tetragonal MoCrAl [I4mm], silicon-for-aluminum substitution (SiAl), Si doping level: 11.1% by GGA-PBEsol -> unit-cell parameter a 3.061 Å, lattice parameter c 8.749 Å, avg. dopant–NN distance (14 neighbors) 2.788 Å, ΔV_atom/V_atom -0.910 %
tetragonal ThAl4C4 [I4/m], germanium-for-aluminum substitution (GeAl), 1/12 substitution by r²SCAN -> unit-cell parameter a 8.249 Å, lattice parameter c 3.316 Å, avg. dopant–NN distance (4 neighbors) 2.000 Å, ΔV_atom/V_atom 0.144 %
rhombohedral CrSiTe3 [R-3], aluminum-for-silicon substitution (AlSi), 1/6 substitution by rev-vdW-DF2 -> unit-cell parameter a 6.854 Å, lattice parameter c 19.83 Å, avg. dopant–NN distance (4 neighbors) 2.573 Å, ΔV_atom/V_atom -1.682 %
CaZrS3 [Pnma] by GGA-PBEsol -> unit-cell parameter a 8.162 Å, cell parameter along the b axis 3.698 Å, lattice parameter c 13.87 Å, ρ 3.609 g/cm3, average nearest-neighbour interatomic distance 2.571 Å, shortest interatomic distance d_min 2.477 Å
monoclinic ordered Hg0.25Zn0.75S [Pm], arsenic-for-sulfur substitution (AsS) (site 3 of 4), +2% biaxial strain in the (010) plane ({11-20} of the parent hexagonal lattice), 1 in 16 substituted by GGA-PBEsol -> unit-cell parameter a 6.490 Å, cell parameter along the b axis 3.783 Å, lattice parameter c 6.861 Å, avg. dopant–NN distance (4 neighbors) 2.402 Å, ΔV_atom/V_atom -0.043 %
trigonal Ga3P2As [P3m1] by LDA -> unit-cell parameter a 3.861 Å, lattice parameter c 9.460 Å, ρ 4.704 g/cm3, average nearest-neighbour interatomic distance 2.347 Å, shortest interatomic distance d_min 2.332 Å
trigonal BaSrGa3Al [P3m1], sodium-for-strontium substitution (NaSr), 1/4 substitution by GGA-PBEsol -> unit-cell parameter a 4.386 Å, lattice parameter c 9.693 Å, avg. dopant–NN distance (12 neighbors) 3.429 Å, ΔV_atom/V_atom -1.018 %
MnCr2O4 [I41md] by GGA-PBEsol -> unit-cell parameter a 5.944 Å, lattice parameter c 8.189 Å